Simulation summary

Q: What does HSE06 hybrid DFT give for interstitial O next to interstitial O in hexagonal La2O3 [P-3m1] (charge -1, spin 1/2, about C1 symmetry, nucleus: La with 7 O at 2.34 to 2.75 Å, 4.83 Å from the atom with the most spin) (remark: this charge is never the stable one; the isotropic part lacks core polarization)?
A: The ¹³⁹La Fermi contact hyperfine coupling is 34.0 MHz and the axial component T of the ¹³⁹La A-tensor (A∥ = a_iso + 2T) is 6.23 MHz.

Q: What does r2SCAN meta-GGA give for Ag on Zn's site next to interstitial H in zinc-blende ZnS [F-43m] (charge 0, C3v symmetry, local vibrational mode: the highest of 4, mainly a stretch of S-H)?
A: The mode frequency (harmonic) is 2336 cm^-1, the harmonic vibrational frequency (64-site supercell, single k-point) is 2338 cm^-1, the wavenumber ν̃ in the harmonic approximation for ²H on the defect's H site is 1677 cm^-1 and the harmonic frequency with ³⁴S substituted for ³²S at a site 1.37 Å from the defect's H is 2334 cm^-1.

Q: What does rev-vdW-DF2 give for the band of the torsion of OH bonded to Si (one mode per cell) at the reacting site before the step O-H* + SiMe3(NEt2) → O-SiMe2(NEt2)* + CH4 on amorphous SiO2 with a surface OH density of 4.1 nm⁻² (cell covering 1.5 square nanometres) (remark: such values missed their lab check in r2SCAN+rVV10; one small patch, and a learned potential made the glass; less sure, as it couples to atoms that were held)?
A: The harmonic normal-mode frequency is 508 cm^-1.

Task: estimate the r²SCAN+rVV10 on rescaled rev-vdW-DF2 geometries result for Nb in place of one Rh atom 5.2 Å below the Rh(110) surface (remark: the same calculation in rev-vdW-DF2 missed its lab check on pure metals).
Answer: E_sub (Nb replacing Rh, solid Nb and Rh as references) -2.02 eV